BaSrMgWO6 (F-43m) | r²SCAN+U | calculated density 6.81 g/cm³ | E_compound − E_competing phases 11 meV atom⁻¹
WSi (P4/nmm) | r2SCAN | calculated density 12.58 g/cm³ | E_compound − E_competing phases 6 meV atom⁻¹ | cohesive energy (E_coh) 6.55 eV per atom | total DOS at the Fermi energy 0.19 per eV per atom
NaTl-type LiIn | r²SCAN+rVV10 | calculated density 5.16 g/cm³ | cohesive energy (E_coh) 2.48 eV per atom | total DOS at the Fermi energy 0.154 per eV per atom; vs expt.: density = 5.158 g/cm³ (single crystal, 293 K)
CrNi4 (I4/m) | revTPSS | calculated density 9.13 g/cm³ | total DOS at the Fermi energy 1.15 per eV per atom
TmNiAl2 (Cmcm) | r2SCAN | calculated density 6.86 g/cm³ | E_compound − E_competing phases -37 meV atom⁻¹ | total DOS at the Fermi energy 0.39 per eV per atom
LiFeO2 (Pna21) | r²SCAN+U | calculated density 3.57 g/cm³ | E_compound − E_competing phases 12 meV atom⁻¹; vs expt.: LiFeO2 (cubic, Fm-3m): density = 4.368 g/cm³ (single crystal)
MnP-type FeP (Pnma) | r2SCAN | calculated density 6.36 g/cm³ | E_compound − E_competing phases -74 meV atom⁻¹ | cohesive energy (E_coh) 4.47 eV per atom | total DOS at the Fermi energy 0.10 per eV per atom; vs expt.: density = 6.07 g/cm³ (MnP type, 298 K)
MnB4 (Im-3m) | r2SCAN | calculated density 3.73 g/cm³ | E_compound − E_competing phases 801 meV atom⁻¹ | cohesive energy (E_coh) 5.03 eV per atom | total DOS at the Fermi energy 0.24 per eV per atom; vs expt.: MnB4 (monoclinic): density = 4.45 g/cm³ (theoretical density from lattice)
Sr2CuFeSn2O6 (Pnc2) | r²SCAN+U | calculated density 5.72 g/cm³ | E_compound − E_competing phases 154 meV atom⁻¹
Tb2Al3Ge4 (Cmce) | r2SCAN | calculated density 6.62 g/cm³ | E_compound − E_competing phases 56 meV atom⁻¹ | total DOS at the Fermi energy 0.23 per eV per atom
TlGaTe2 (I4/mcm) | r2SCAN | calculated density 6.92 g/cm³ | E_compound − E_competing phases -68 meV atom⁻¹ | cohesive energy (E_coh) 2.82 eV per atom
Sr6ZrSe8 (Fm-3m) | r²SCAN+rVV10 | calculated density 4.43 g/cm³ | E_compound − E_competing phases 21 meV atom⁻¹ | cohesive energy (E_coh) 4.82 eV per atom
Nd2Ti3O8I2 (Pbcn) | PBEsol | calculated density 5.52 g/cm³
Sr2NdMn2O7 (I4/mmm) | r2SCAN | calculated density 6.10 g/cm³ | E_compound − E_competing phases -1 meV atom⁻¹ | total DOS at the Fermi energy 0.08 per eV per atom
Hf3SnO8 (P2) | r2SCAN | calculated density 8.90 g/cm³ | E_compound − E_competing phases 34 meV atom⁻¹ | cohesive energy (E_coh) 7.04 eV per atom
Ba2SnS4 (P21/c) | r²SCAN+rVV10 | calculated density 4.31 g/cm³ | E_compound − E_competing phases -4 meV atom⁻¹ | cohesive energy (E_coh) 4.57 eV per atom; vs expt.: density = 4.24 g/cm³ (α, monoclinic, X-ray diffraction)